orthorhombic Mg3MnO4 (Cmmm), temperature: 300; Boltzmann equation in r2SCAN+U; average phonon linewidth-to-frequency ratio at 300 K from the Boltzmann transport equation with r2SCAN+U: 1.37 %; proportion of κ_lat due to intermode phonon tunnelling at 300 K (Boltzmann transport, r²SCAN+U): 2.92 %